DFT-PBEsol predicts that triclinic ordered CdS0.25Te0.375Se0.375 in P1, No. 1 has a frequency of the highest optical mode at Γ in the computed cell of 266.2 cm-1, an alloy formation enthalpy from the Pmn21 parent compounds Cd4SSe3 and Cd4STe3 of 5.188 meV atom⁻¹ and a reciprocal of the direction-averaged inverse hole effective mass of 0.196 m0.
SevenNet-0 (machine-learned potential) gives Fe2Ga2Si in C2/m a frequency of the highest optical mode at Γ in the computed cell of 327.0 cm-1.
DFT-HSE06 predicts that orthorhombic Br3 F4 I1 Rb4 in Amm2, No. 38 has a frequency of the highest optical mode at Γ in the computed cell of 288.4 cm-1 and an alloy formation enthalpy from the I4/mmm parent compounds RbBrF and RbIF of -7.102 meV atom⁻¹.
SevenNet-0 (machine-learned potential) gives Ba2CoPdN in P4/mmm a frequency of the highest optical mode at Γ in the computed cell of 809.1 cm-1.
EAM (force field) gives AlNiPt2 in P4/mmm a frequency of the highest optical mode at Γ in the computed cell of 310.0 cm-1.
DFT-PBEsol predicts that rhombohedral Au1 Cr1 S2 in R-3m, No. 166 (+1% equibiaxial strain in (10-10)) has a frequency of the highest optical mode at Γ in the computed cell of 410.1 cm-1, a largest atomic spin magnetic moment of 2.677 Bohr magnetons, a strain energy of 2.589 meV atom⁻¹ and an average of the two in-plane principal stresses (tension taken as positive) of 2.250 GPa.
DFT-r2SCAN predicts that PbCd3Se3S in Cm has a frequency of the highest optical mode at Γ in the computed cell of 273.6 cm-1 and an alloy formation enthalpy from the I-42m parent compounds PbCd3Se4 and PbCd3S4 of -1.806 meV atom⁻¹.
SevenNet-l3i5 (machine-learned potential) predicts that Ba4AsBiO in I4mm has a frequency of the highest optical mode at Γ in the computed cell of 215.4 cm-1.
DFT-HSE06 predicts that Y3BiO4Se2 in Amm2 has a frequency of the highest optical mode at Γ in the computed cell of 602.7 cm-1 and an alloy formation enthalpy from the I4/mmm parent compounds Bi2O2Se and Y2O2Se of 1.631 meV atom⁻¹.
DFT-r2SCAN gives tetragonal Br5 In1 Rb2 in P4/mmm, No. 123 a frequency of the highest optical mode at Γ in the computed cell of 196.1 cm-1.
r2SCAN+D3(BJ) gives tetragonal La1 O8 V2 Y1 in I-4m2, No. 119 a frequency of the highest optical mode at Γ in the computed cell of 913.7 cm-1 and an alloy formation enthalpy from the I41/amd parent compounds LaVO4 and YVO4 of 17.78 meV atom⁻¹.
DFT-r2SCAN gives tetragonal ordered Sn0.5Ge0.5As in I-42d, No. 122 (remark: doubtful: it relaxed to a cell whose proportions differ from the given one's by over 8%) a frequency of the highest optical mode at Γ in the computed cell of 250.5 cm-1.